First-principles data

## rhombohedral MgSnBr₆ (R-3), +3% biaxial strain in the (0001) plane, other dimensions held
DFT (PBEsol) results
calculated band gap: 1.15 eV